First-principles data

rhombohedral barium titanium oxide, lanthanum incorporated on the titanium sublattice by r²SCAN -> shortest La–O bond length, q = +1 2.24 Å, Δr(La) from the lattice site, q = +1 0.23 Å